{"compound": "Si28B4C31", "space_group": "P-43m", "method": "DD-RSH-CAM", "calculated E_g^dir − E_g (DD-RSH-CAM) [eV]": 0.11}
{"compound": "ZnBe4S5", "space_group": "I-4", "method": "DD-RSH-CAM with spin-orbit coupling", "calculated E_g^dir − E_g (DD-RSH-CAM) [eV]": 0.51}
{"compound": "Ba7Cd2Zn4Hf4O21", "space_group": "Cmmm", "method": "DD-RSH-CAM with spin-orbit coupling", "calculated E_g^dir − E_g (DD-RSH-CAM) [eV]": 1.00}
{"compound": "zinc gold aluminum selenide (Zn2AuAlSe4)", "space_group": "I-42m", "method": "DD-RSH-CAM with spin-orbit coupling", "calculated E_g^dir − E_g (DD-RSH-CAM) [eV]": 0.00}
{"compound": "rubidium tin telluride (Rb2SnTe4)", "space_group": "Pnma", "method": "DD-RSH-CAM with spin-orbit coupling", "calculated E_g^dir − E_g (DD-RSH-CAM) [eV]": 0.14}
{"compound": "InSiSe3", "space_group": "R-3", "method": "DD-RSH-CAM with spin-orbit coupling", "calculated E_g^dir − E_g (DD-RSH-CAM) [eV]": 0.34}
{"compound": "Mg2ThSiN4", "space_group": "P3121", "method": "DD-RSH-CAM with spin-orbit coupling", "calculated E_g^dir − E_g (DD-RSH-CAM) [eV]": 0.03}
{"compound": "CaScO(BO3)", "space_group": "Pnma", "method": "DD-RSH-CAM", "calculated E_g^dir − E_g (DD-RSH-CAM) [eV]": 0.00}
{"compound": "monoclinic NaSbS2", "space_group": "C2/c", "method": "DD-RSH-CAM with spin-orbit coupling", "calculated E_g^dir − E_g (DD-RSH-CAM) [eV]": 0.00}
{"compound": "lithium scandium fluoride (LiSc2F7)", "space_group": "I-4m2", "method": "DD-RSH-CAM", "calculated E_g^dir − E_g (DD-RSH-CAM) [eV]": 0.34}
{"compound": "zincblende BeS", "space_group": "F-43m", "method": "DD-RSH-CAM", "calculated E_g^dir − E_g (DD-RSH-CAM) [eV]": 2.77}
{"compound": "barium mercury aluminum oxide (Ba4HgAl6O14)", "space_group": "I-42m", "method": "DD-RSH-CAM with spin-orbit coupling", "calculated E_g^dir − E_g (DD-RSH-CAM) [eV]": 0.00}
{"compound": "hafnium tin oxide (HfSnO4)", "space_group": "P2/c", "method": "DD-RSH-CAM with spin-orbit coupling", "calculated E_g^dir − E_g (DD-RSH-CAM) [eV]": 0.04}
{"compound": "beryllium zirconium nitride (BeZrN2)", "space_group": "P3m1", "method": "DD-RSH-CAM with spin-orbit coupling", "calculated E_g^dir − E_g (DD-RSH-CAM) [eV]": 0.68}
{"compound": "scandium tungsten nitride (ScWN3)", "space_group": "R3c", "method": "DD-RSH-CAM with spin-orbit coupling", "calculated E_g^dir − E_g (DD-RSH-CAM) [eV]": 0.03}
{"compound": "MgAs2O6", "space_group": "P-31m", "method": "DD-RSH-CAM with spin-orbit coupling", "calculated E_g^dir − E_g (DD-RSH-CAM) [eV]": 0.11}
{"compound": "strontium zinc tantalum nitride (SrZnTaN3)", "space_group": "Cc", "method": "DD-RSH-CAM with spin-orbit coupling", "calculated E_g^dir − E_g (DD-RSH-CAM) [eV]": 0.25}
{"compound": "Cs2CdTiO4", "space_group": "I-4", "method": "DD-RSH-CAM with spin-orbit coupling", "calculated E_g^dir − E_g (DD-RSH-CAM) [eV]": 0.12}
{"compound": "Cs2TeSeS", "space_group": "Cc", "method": "DD-RSH-CAM with spin-orbit coupling", "calculated E_g^dir − E_g (DD-RSH-CAM) [eV]": 0.02}
{"compound": "LiAl2PS2", "space_group": "Pnnm", "method": "DD-RSH-CAM", "calculated E_g^dir − E_g (DD-RSH-CAM) [eV]": 0.10}
{"compound": "cadmium zinc telluride (CdZnTe2)", "space_group": "I-42d", "method": "DD-RSH-CAM with spin-orbit coupling", "calculated E_g^dir − E_g (DD-RSH-CAM) [eV]": 0.00}
{"compound": "GaSCl", "space_group": "P213", "method": "DD-RSH-CAM with spin-orbit coupling", "calculated E_g^dir − E_g (DD-RSH-CAM) [eV]": 0.00}
{"compound": "Cs2Te3", "space_group": "Cmc21", "method": "DD-RSH-CAM with spin-orbit coupling", "calculated E_g^dir − E_g (DD-RSH-CAM) [eV]": 0.04}
{"compound": "K2TaSbO6", "space_group": "Fm-3m", "method": "DD-RSH-CAM with spin-orbit coupling", "calculated E_g^dir − E_g (DD-RSH-CAM) [eV]": 0.04}